* SiF3 adsorbed on Si-terminated tetragonal MoSi2(112) precovered with 7.3 Si per nm², 1.24 nm² cell: RPBE//rev-vdW-DF2 (remark: the same calculation in rev-vdW-DF2 missed its lab check on clean surfaces; the surface itself rearranges; the layer rearranges into a lower form than its reference; the search may have missed a lower arrangement of the layer) formation energy (against HF(g), SiH4(g) and H2(g)) -3.74 eV, change in adsorption energy from the clean surface (positive if weaker) 0.21 eV